Calculated properties

Calculations on V2MnO7 (space group R-3) with r²SCAN+U yield a calculated density of 2.95 g/cm3 and an energy above the convex hull of competing phases of 3 meV atom⁻¹. Calculations on K3Cu3FeF12 (space group R-3) with r2SCAN meta-GGA yield a calculated density of 3.81 g/cm3, an energy above the convex hull of competing phases of 19 meV atom⁻¹ and a cohesive energy E_c of 3.97 eV per atom. Calculations on VAl2S4 (space group P3m1) with r2SCAN meta-GGA yield a calculated density of 2.79 g/cm3, an energy above the convex hull of competing phases of 30 meV atom⁻¹, a cohesive energy E_c of 4.62 eV per atom and a N(E_F) of 0.12 per eV per atom. Calculations on copper ferrite (space group P21/m) with r²SCAN+rVV10 yield a calculated density of 5.39 g/cm3, an energy above the convex hull of competing phases of 61 meV atom⁻¹ and a cohesive energy E_c of 5.03 eV per atom. Measurements on CuFe2O4 (tetragonal spinel, I41/amd) find a density of 5.389 g/cm³ (powder, 298 K, X-ray diffraction). With r2SCAN meta-GGA, we obtain for CuTi5As3 (space group P63/mcm) a calculated density of 6.48 g/cm3, an energy above the convex hull of competing phases of 56 meV atom⁻¹, a cohesive energy E_c of 4.82 eV per atom and a N(E_F) of 0.48 per eV per atom. With r2SCAN meta-GGA, we obtain for PtCoFeMn (space group F-43m) a calculated density of 11.29 g/cm3, an energy above the convex hull of competing phases of 157 meV atom⁻¹, a cohesive energy E_c of 4.91 eV per atom and a N(E_F) of 0.47 per eV per atom. With r2SCAN meta-GGA, we obtain for FeRhPtCu (space group P4mm) a calculated density of 12.96 g/cm3, an energy above the convex hull of competing phases of 28 meV atom⁻¹, a cohesive energy E_c of 5.13 eV per atom and a N(E_F) of 0.26 per eV per atom. Calculations on Li2Ni3RhO8 (space group C2/m) with r²SCAN+U yield a calculated density of 5.11 g/cm3, an energy above the convex hull of competing phases of 14 meV atom⁻¹ and a N(E_F) of 0.32 per eV per atom. Calculations on AuTeI (space group P21/c) with r²SCAN+D3 yield a calculated density of 7.57 g/cm3 and an energy above the convex hull of competing phases of -30 meV atom⁻¹. Calculations on FeMnCo3Se4 (space group P-42m) with r2SCAN meta-GGA yield a calculated density of 5.73 g/cm3, an energy above the convex hull of competing phases of 163 meV atom⁻¹, a cohesive energy E_c of 3.86 eV per atom and a N(E_F) of 0.55 per eV per atom. Calculations on PtFe2Ge (space group I-4m2) with r2SCAN meta-GGA yield a calculated density of 11.64 g/cm3, a cohesive energy E_c of 4.85 eV per atom and a N(E_F) of 0.369 per eV per atom. Calculations on (C6H8O2)(Cl2) (space group P-1) with r²SCAN+D4 yield a calculated density of 1.51 g/cm3 and an energy above the convex hull of competing phases of 274 meV atom⁻¹. Calculations on Fe4Ac3LaO12 (space group P42/mmc) with r²SCAN+U yield a calculated density of 8.18 g/cm3. With r2SCAN meta-GGA, we obtain for BaInAl (space group P-6m2) a calculated density of 4.58 g/cm3, a cohesive energy E_c of 3.11 eV per atom and a N(E_F) of 0.55 per eV per atom. With r2SCAN meta-GGA, we obtain for Mn4Al11 (space group P-1) a calculated density of 4.02 g/cm3, an energy above the convex hull of competing phases of 9 meV atom⁻¹, a cohesive energy E_c of 3.72 eV per atom and a N(E_F) of 0.30 per eV per atom. With r2SCAN meta-GGA, we obtain for Pb6Nb2S11 (space group P-3) a calculated density of 4.98 g/cm3, an energy above the convex hull of competing phases of 100 meV atom⁻¹ and a cohesive energy E_c of 3.99 eV per atom. Calculations on Ni4CaB (space group P6/mmm) with DFT (PBE) yield a calculated density of 6.28 g/cm3, an energy above the convex hull of competing phases of -21 meV atom⁻¹, a cohesive energy E_c of 4.84 eV per atom and a N(E_F) of 0.53 per eV per atom. With r²SCAN+rVV10, we obtain for Pb4CuRb3 (space group Pmmn) a calculated density of 6.13 g/cm3 and a cohesive energy E_c of 2.60 eV per atom. Calculations on LaRb2SbSe4 (space group Cm) with r²SCAN+rVV10 yield a calculated density of 4.82 g/cm3, an energy above the convex hull of competing phases of 33 meV atom⁻¹ and a cohesive energy E_c of 3.86 eV per atom. With r²SCAN+rVV10, we obtain for ScGeSi (space group Cmcm) a calculated density of 4.63 g/cm3, an energy above the convex hull of competing phases of 61 meV atom⁻¹, a cohesive energy E_c of 4.92 eV per atom and a N(E_F) of 0.37 per eV per atom. Calculations on 3R-AgNiO2 (space group R-3m) with r2SCAN meta-GGA yield a calculated density of 7.29 g/cm3, an energy above the convex hull of competing phases of -61 meV atom⁻¹, a cohesive energy E_c of 4.11 eV per atom and a N(E_F) of 0.41 per eV per atom. With r²SCAN+rVV10, we obtain for InMgLa6C2 (space group Pmc21) a calculated density of 5.71 g/cm3, a cohesive energy E_c of 4.82 eV per atom and a N(E_F) of 0.73 per eV per atom. With r²SCAN+D4, we obtain for XeO2F2 (space group Fmm2) a calculated density of 4.15 g/cm3 and an energy above the convex hull of competing phases of 525 meV atom⁻¹. Experimentally, XeO2F2 (orthorhombic, Pbcm) has a density of 4.1 g/cm³ (298 K). Calculations on Sn4Ni3 (space group C2/m) with DFT (PBE) yield a calculated density of 8.42 g/cm3, an energy above the convex hull of competing phases of -7 meV atom⁻¹, a cohesive energy E_c of 4.07 eV per atom and a N(E_F) of 0.42 per eV per atom. In the lab, it shows a density of 8.64 g/cm³.